Simulation summary

crystal & space group & theory & Eg (r2SCAN+SOC) [eV] \\
\hline
Sn3Se4 (tin selenide) & R-3m & r²SCAN with spin-orbit coupling & 0.00 \\
CdIn4Sb4S & I-4 & r²SCAN with spin-orbit coupling & 0.02 \\
Sb3TeS2 & P-3m1 & r²SCAN with spin-orbit coupling & 0.11 \\
Sb10Te3 & R-3m & r²SCAN with spin-orbit coupling & 0.00 \\